Calculated properties

Within DD-RSH-CAM, a Li_Y center in YAG (YAG) is found to have a distance from the Li atom to its nearest neighbour, O (charge +1) of 1.91 Å, a displacement of the Li atom from the lattice site (charge +1) of 0.89 Å, a distance from the Li atom to its nearest neighbour, O (charge 0) of 1.95 Å, a displacement of the Li atom from the lattice site (charge 0) of 0.84 Å, a distance from the Li atom to its nearest neighbour, O (charge -1) of 1.98 Å and a displacement of the Li atom from the lattice site (charge -1) of 0.70 Å.